DFT results

wurtzite AlN with Y on 8.33% of the cation sites, (0001) film at -1% biaxial strain, one quasi-random Al44Y4N48 cell, uniform polarization reversal through the layered hexagonal structure / r2SCAN (remark: the same calculation in r2SCAN+rVV10 missed its lab check; real films switch at far lower fields) / theoretical intrinsic coercivity from the steepest slope of the polarization-reversal path, forward 39.5 MV/cm / Ec,int from the path's maximum slope, backward direction 39.5 MV/cm
solid Ta(C5H7N2)5 (C5H7N2 has SMILES Cc1cc(C)[n-]n1), molecular crystal, space group P21/c, 4 formula units per primitive cell / r2SCAN-D4//rev-vdW-DF2 (remark: the same calculation in rev-vdW-DF2 missed its lab check on differences between like compounds) / static energy of sublimation ΔE_sub, phonons and molecular vibrations excluded 148.4 kJ mol⁻¹ / latent heat of sublimation at 298 K, estimated by subtracting 2RT from the static energy 143.5 kJ mol⁻¹ / DFT-D4 dispersion term in the electronic sublimation energy 101.0 kJ mol⁻¹
amorphous 1:4:1 indium-gallium-zinc oxide, O atom (bonded to 1 In, 1 Ga and 1 Zn; 3.22 Å from the defect) at an O vacancy holding one H (charge +1; as H on metal; the missing O was bonded to 1 In, 1 Ga and 1 Zn; nearest metals Ga at 1.9 Å, In at 2.1 Å, Zn at 2.2 Å, Ga at 3.5 Å and Zn at 3.6 Å) / LAK on r2SCAN geometries (remark: such values missed their lab check; a learned potential made the glass) / NQCC C_Q for ¹⁷O 4.79 MHz
alpha-Al2O3 (space group R-3c), vacancy of O next to a vacancy of O, net spin 0 μB at charge 0 and 1 μB at charge -1 / HISS (remark: such values missed their lab check) / photon energy of vertical emission on electron capture at charge 0, if radiative 0.41 eV / Franck-Condon photoionization energy for electron release from charge -1 2.98 eV / vertical luminescence energy for valence-band hole capture, initial defect charge -1 6.47 eV / vertical optical transition energy for hole ionization at q = 0 9.04 eV
H interstitial near where pseudomorphic In₀.₅Ga₀.₅As meets the (001) face of InP, 3.1 Å into the In0.5Ga0.5As from interface 1, bonded to 1 As at charge +1, bonded to 1 Ga at charge -1 / HSE06 (remark: one site in one model; this method missed its lab check) / isotropic hyperfine coupling constant A_iso of the 75As nucleus with the most spin density, charge state 0 395.2 MHz
hydroxylated (001) surface of anatase TiO₂ with 4.7 terminal OH groups per nm², Si atom (in ClH2Si; bonded to 2 H and Cl, and to O of the surface) of the adsorbed product of the step O-H* + SiH2Cl2 → O-SiH2Cl* + HCl, coverage 0.78 per nm² / HSE06 ΔSCF on r2SCAN+rVV10 geometries (remark: not checked against measurements; the real surface's full reconstruction is left out; the product may have lower forms) / Si 2p3/2 core-level shift relative to Si bonded to 2 H and 2 Cl in gas-phase SiH₂Cl₂ -1.49 eV
one Br atom on free-standing graphene with a four-atom hole (one C and its three neighbours) whose 6 rim atoms each carry one H / HSE06-D3(BJ) on r2SCAN+rVV10 geometries (remark: r2SCAN+rVV10 missed the one such barrier measured; partly strain, at r2SCAN+rVV10's lattice constant) / ΔE from the free atom to the saddle point for through-sheet diffusion 0.85 eV / energy relative to ½ Br₂ at the transition state for passing through 2.00 eV / saddle-point energy for passage through the sheet, relative to the pristine-sheet adatom 1.43 eV
Al₂Au (space group Fm-3m), freestanding 2.97-nm-thick (110)-oriented thin film, 14 atomic layers, 300 K, current along [1-10] / RPBE on rescaled r2SCAN geometries (remark: not checked against measurements) / ballistic conductance per width G/W at -0.2 eV relative to the Fermi level 24.8 G₀/nm / ballistic conductance per width G/W at -0.1 eV relative to the Fermi level 24.6 G₀/nm / ballistic conductance per width G/W at +0.1 eV relative to the Fermi level 23.9 G₀/nm / ballistic conductance per width G/W at +0.2 eV relative to the Fermi level 22.1 G₀/nm
clean GaAs(110) slab, gain peak (mostly the antisymmetric C-H stretch of CH3 bonded to Si) in the infrared difference spectrum (after less before, reacting groups only, field normal to the surface, 20 cm-1 line width) of the step SiMe3(NMe2) → SiMe3* + NMe2*, 1.4 nm² cell / r2SCAN+rVV10 (remark: not checked against measurements; the product may have lower forms) / increase in infrared intensity per cell (equivalent single line of the same height) 10 km/mol
Ti-substituted Zn₂SnO₄ (P₄₁₂₂) (3.12% Zn-site substitution, [Ti] = 7.7×10²⁰ cm⁻³), periodic array of neutral dopants, site beside 6 O, at the undoped r2SCAN lattice, no spin-orbit coupling / r2SCAN (remark: not checked against measurements) / mean energy of the second-lowest majority-spin Ti d level in the conduction band above the valence band edge 3.80 eV / second-lowest majority-spin Ti d conduction-band level bottom above the VBM 3.61 eV / upper band edge of the 2nd-lowest Ti d level (majority spin) in the CB above the VB edge 3.90 eV / titanium (Ti) d level filling, second-lowest majority-spin level in the conduction band 0.0 % / second-lowest majority-spin Ti d conduction-band level weight on Ti 77 %
aqueous Ge(OH)₃-OSiH₃ + HF reaction (Ge–O cleavage, SiGe oxide cluster model), 4 further explicit waters, etchant at 1 mol/L, associative path / ωB97M-V/C-PCM//B3LYP-D4 (remark: this method missed its lab check) / maximum Gibbs energy rise from the reactants or any minimum to a later transition state at 25 °C 38.0 kJ mol⁻¹ / per-bond log10 TST rate (rate in s⁻¹) for 1 M etchant at T = 25 °C 6.1
amorphous 2:3:1 indium-gallium-zinc oxide, Zn atom (neighbours O at 1.91, 1.95, 2.10, 2.11 and 2.45 Å; nearest metal Ga at 2.93 Å; 3.05 Å from the defect) at interstitial H (charge +1; as a hydroxyl; nearest metals Ga at 2.5 Å, In at 2.7 Å, In at 2.9 Å, Zn at 3.1 Å and Ga at 3.1 Å) / LAK ΔSCF on r2SCAN geometries (remark: not checked against measurements; a learned potential made the glass; without the cell's charged background, about 0.2 eV higher per unit of positive charge) / ΔEB(Zn 2p) with respect to the pristine-film Zn average -0.09 eV
amorphous In2O3, O atom (bonded to 4 In; 2.61 Å from the defect) at an O vacancy with one H 3.3 Å away (charge -1; as H on metal; the missing O was bonded to 3 In; the metals nearest to the vacant site are In at 1.4 Å, In at 1.9 Å, In at 2.3 Å, In at 3.1 Å and In at 3.8 Å) / r2SCAN (remark: not checked against measurements; a learned potential made the glass; metals trap two of the electrons, and in HSE06 such forms are almost never as stable as charge +1; without the cell's charged background, about 0.2 eV higher per unit of positive charge; with the core hole its sign may differ) / initial-state O 1s core-level shift (CLS) from the mean O binding energy in the defect-free film 0.11 eV / initial-state ΔBE(O 1s) vs. the same atom without the defect -0.14 eV
near-interface N_O in an a-HfO₂/a-InGaZn₄O₇ stack, 0.7 Å into the amorphous HfO2 from interface 2, at a site bonded to 3 Hf / HSE06 (remark: one site in one model; a metastable level; this method missed its lab check; includes rebonding) / vertical charge transition level above the VBM of amorphous InGaZn₄O₇ (charge 0 → -1) 3.33 eV / lattice relaxation energy following the vertical 0 → -1 transition 1.23 eV / vertical charge transition level above the VBM of amorphous InGaZn₄O₇ (charge -1 → 0) 0.73 eV / lattice relaxation energy following the vertical -1 → 0 transition 1.37 eV / configuration coordinate displacement ΔQ for the 0/-1 transition 8.7 amu^½ Å
B₂Ti (space group P6/mmm), rhodium incorporated on the titanium sublattice / PBEsol on r2SCAN geometries (remark: not checked against measurements; may not be converged with the cell's size) / solution energy of Rh relative to bulk Rh and bulk Ti 4.54 eV
bare AlN(10-10), band of the C-H stretch of CH3 bonded to N (the 3rd highest in wavenumber of 6 such; one mode per cell) at the reacting site after the step Hf(NMe2)4 → Hf(NMe2)3* + NMe2*, 0.9 nm² cell / PBEsol (remark: not checked against measurements; the product may have lower forms) / per-cell infrared absorption intensity for light polarized normal to the surface 0.6 km/mol
SiH2Cl2 adsorbed on InP(100)-(2×2), ending in P dimers with one H each, coverage 0.72 per nm², reacted: split into SiH2Cl (on P) and Cl (on In), 1 Si-Cl bond opened / r2SCAN+rVV10 (remark: not checked against measurements; other products may be lower) / ΔE_ads, reactive, from the gas phase (exothermic < 0) -0.68 eV
amorphous indium-gallium oxide (1:1 In:Ga), hydroxyl's O at interstitial H (charge +1) / HSE06 ΔSCF on r2SCAN geometries (remark: a learned potential made the glass; without the cell's charged background, about 0.2 eV higher per unit of positive charge; some sites include a lasting rearrangement of the glass) / O 1s BE shift vs. the defect-free film's O mean (average of 32 sites) 1.37 eV / O 1s core-level binding energy shift relative to the O average in the defect-free film (minimum over 32 sites) 0.50 eV / highest O 1s core-level shift among 32 sites, relative to the mean O 1s binding energy of the defect-free film 2.13 eV / avg. ΔBE(O 1s) (5 sites bonded to 2 In, vs. mean O BE of the defect-free film) 1.10 eV / O 1s core-level shift (CLS) from the mean O 1s binding energy of the defect-free film, averaged over the 9 sites with 2 In and 1 Ga nearest neighbours 1.43 eV / avg. ΔBE(O 1s) (5 sites bonded to 3 In, vs. mean O BE of the defect-free film) 1.48 eV
cluster of 6 Au atoms on bare CoSi₂(111) ending in Si-Co-Si, lowest flat-lying form / r2SCAN+rVV10 / minimum Au-Au interatomic distance in the cluster 2.78 Å / d_min to surface Si 2.51 Å / net atomic charge summed over the cluster, Bader method -1.89 e / ms of the cluster (Hirshfeld, net) 0.0 μ_B / metal–support adhesion energy of the whole cluster, with the free cluster held in its adsorbed shape (positive if bound) 10.98 eV
amorphous Ga-Zn oxide (Ga:Zn = 2:1), Zn atom (bonded to 4 O at 1.86 to 2.10 Å), defect-free, quenched sample 3 / LAK on r2SCAN geometries (remark: such values missed their lab check; a learned potential made the glass) / C_Q(⁶⁷Zn) -30.2 MHz
SiH3SiH2 adsorbed on Co/Si-terminated CoSi(100) precovered with 4.3 PF3 per nm², 1.17 nm² cell / r2SCAN+rVV10//rev-vdW-DF2 (remark: the same calculation in rev-vdW-DF2 missed its lab check on clean surfaces; the slab's lower magnetic state isn't used) / E_form using SiH₄ gas and H₂ gas as references -1.02 eV / coverage-induced change in adsorption energy from the clean surface (positive if weaker) 1.78 eV
monoclinic HfO₂ (space group P2₁/c), silicon incorporated on the hafnium sublattice next to yttrium incorporated on the hafnium sublattice, charge 0, spin 1/2, about C1 symmetry, nucleus: O with 3 Hf at 2.05 to 2.13 Å, 2.72 Å from the atom with the most spin / r2SCAN on HSE06 geometries (remark: a lower, rearranged state exists) / eQV_zz/h at the ¹⁷O nucleus -0.56 MHz / site spin magnetisation (Voronoi-cell integration) 0.019 electrons
amorphous In-Ga-Zn oxide (In:Ga:Zn = 1:3:6), O atom (bonded to 2 Ga and 2 Zn; 3.46 Å from the defect) at interstitial H (charge +1; as a hydroxyl; nearest metals Ga at 2.4 Å, Zn at 2.6 Å, Zn at 2.6 Å, Ga at 2.8 Å and Zn at 3.1 Å) / r2SCAN (remark: not checked against measurements; a learned potential made the glass; without the cell's charged background, about 0.2 eV higher per unit of positive charge; with the core hole its sign may differ) / initial-state O 1s core-level shift (CLS) from the mean O binding energy in the defect-free film 0.46 eV / initial-state ΔBE(O 1s) vs. the same atom without the defect -0.03 eV
ordered Mg₀.₅Zn₀.₅O (space group Pmc2₁), interstitial sodium, an ordered alloy / r2SCAN / Bader charge of the Na atom in charge state +1 0.82 e